DFT results

PBEsol run on La4Sn3 (I-43d), Al dopant on a Sn site, site fraction 1/12 finished: energy of substitution = 1.68 eV
r2SCAN run on NaAlPo2 (I4/mcm), (101) surface, 8.0 Å film finished: electron affinity = 3.29 eV
r²SCAN+D3(BJ) run on 1T-HfTe2 (P-3m1), Sr substituting for Hf, 1 in 9 finished: energy of substitution = 0.46 eV
r2SCAN run on Ge2Ni5Ru2Si2 (P3m1), Pt dopant on a Ni site (next to 1 Ge, 3 Ni, 6 Ru and 4 Si), site fraction 1/15 finished: unit cell dimension a = 3.962 Å, c-axis lattice parameter = 10.15 Å, average bond length at the dopant site (14 nearest neighbors) = 2.689 Å, volumetric strain based on volume per atom = 1.418 %
r2SCAN run on (110) AlIn2P3 surface (Cmc2_1), film 4.0 angstroms in thickness finished: electron affinity = 3.36 eV
LDA run on (010) ordered In0.25Al0.75P0.5As0.5 surface (Cm), film 10.0 angstroms in thickness finished: ionization energy = 5.52 eV
r²SCAN+D4 run on AsP2Rb2 (Fmmm), neutral missing As atom, simulation box of 30 atoms finished: M_tot per cell = 1 μB, maximum local spin moment = 0.135 μB
r2SCAN run on In2Te, thin (110)-oriented layer, ca. 12 Å thick, outermost indium exchanged for gold finished: E_vac − EF = 4.33 eV
N12-SX run on yttrium disulfide (YS2) (C2/m), Zr dopant on an Y site, site fraction 1/8 finished: calculated width of the largest electronic gap close to EF = 2.002 eV, calculated gap between the highest occupied and lowest unoccupied levels = 0.481 eV, M_tot per cell = 0.994 μB, maximum local spin moment = 0.495 μB
rVV10 run on Se2Te (R-3m), 2D sheet, number of layers: 2 (remark: doubtful: the reference from which the result counts may be unsound) finished: electron affinity = 5.49 eV
HSE06 run on (11-20) PbSe2Sn surface (R-3m), film 4.3 angstroms in thickness (remark: doubtful: it includes the strain energy of another functional's geometry) finished: surface energy γ = 0.14 J/m^2
vdW-DF run on La2BiO2 (I4/mmm), Rh substituting for Bi, 1 in 5 finished: density of states within about 0.4 eV of the Fermi energy = 0.197 states/eV per atom
r²SCAN+SOC run on TiAuAl (F-43m), (110) surface, 8.5 Å film finished: E_vac − EF = 4.14 eV
LDA+U run on (11-20) ilmenite-type nickel titanate surface, film 10.0 angstroms in thickness (remark: not the ground state) finished: maximum local spin moment = 1.749 μB
N12 run on Sr5Zn6 (C2/m), Ga substituting for Zn (site 3 of 3), 1 in 18 (remark: doubtful: it includes the strain energy of another functional's geometry) finished: energy of substitution = -0.45 eV
PBEsol run on (101) CaNi4Sb2 surface (I4/mcm), film 13.5 angstroms in thickness finished: density of states within about 0.2 eV of the Fermi energy = 0.731 states/eV per atom
HSE06 run on PdGeS3, Fe substituting for Pd in a sheet, 1 in 4 finished: calculated gap between the highest occupied and lowest unoccupied levels = 1.335 eV
r2SCAN run on OsTlO3 (R-3), (11-20) surface, 8.2 Å film finished: ionization energy = 4.46 eV
r2SCAN run on La2LiO6Re (P2_1/c), neutral antisite Li on the La sublattice, simulation box of 40 atoms finished: calculated width of the largest electronic gap close to EF = 1.894 eV, calculated gap between the highest occupied and lowest unoccupied levels = 0.158 eV
HSE06 run on Al3Mo2Zn9 (P-3m1), neutral antisite Al on the Zn sublattice (next to 2 Al, 2 Mo and 6 Zn), simulation box of 42 atoms finished: density of states within about 0.4 eV of the Fermi energy = 0.245 states/eV per atom
MACE-MPA-0+D3(BJ) (machine-learned potential) run on BiI2O2Y (P4mm), 2D sheet, number of layers: 3 finished: cleavage energy Ecl = 0.32 J/m^2
PET-OMAD-S (machine-learned potential) run on AgLaMgSi2 (I-4m2) finished: wavenumber of the lowest-lying optical phonon at the Brillouin zone centre (negative if imaginary) = 89.02 cm⁻¹
r2SCAN run on NbTi5C6 (C2/m), (010) surface, 13.8 Å film finished: surface energy γ = 3.77 J/m^2
r2SCAN run on CaMgSn6 (P4/mmm), neutral antisite Ca on the Mg sublattice, simulation box of 32 atoms finished: density of states within about 0.4 eV of the Fermi energy = 0.410 states/eV per atom
PBEsol run on Ba3NiO4 (R-3c), Mn substituting for Ni, 1 in 4 (remark: doubtful: the moment doesn't fit the electron count, so bands are partly filled on this k-mesh) finished: M_tot per cell = 10.88 μB, maximum local spin moment = 3.509 μB
r2SCAN run on Hf3N2Sc (P-3m1) finished: unit cell dimension a = 6.463 Å, c-axis lattice parameter = 5.184 Å
HSE06 run on La2AsSb (P4/mmm) (remark: doubtful: it includes the strain energy of another functional's geometry) finished: E_f = -1.62 eV atom⁻¹
r2SCAN run on Al2As5B4P (Cm), neutral missing Al atom (next to 2 As and 2 P), simulation box of 36 atoms finished: calculated width of the largest electronic gap close to EF = 0.392 eV, calculated gap between the highest occupied and lowest unoccupied levels = 0.000 eV
HSE06 run on KNa2CrO4 (I-42m), Rb substituting for K, 1 in 4 finished: density of states within about 0.4 eV of the Fermi energy = 0.000 states/eV per atom, M_tot per cell = 4 μB, maximum local spin moment = 0.856 μB
r2SCAN run on NbFeB4 (P6/mmm), Cr substituting for Fe, 1 in 4 (remark: doubtful: it relaxed to a cell whose proportions differ from the given one's by over 8%) finished: density of states within about 0.4 eV of the Fermi energy = 0.314 states/eV per atom, spin polarisation near the Fermi level = -24.67 %, M_tot per cell = 9.405 μB, maximum local spin moment = 2.457 μB
r2SCAN run on chalcopyrite zinc germanium arsenide, Fe dopant on a Ge site, site fraction 1/8 finished: energy of substitution = 1.19 eV
SevenNet-l3i5 (machine-learned potential) run on (110) Heusler AlCo2Ti surface (Fm-3m), film 8.1 angstroms in thickness finished: surface energy γ = 1.91 J/m^2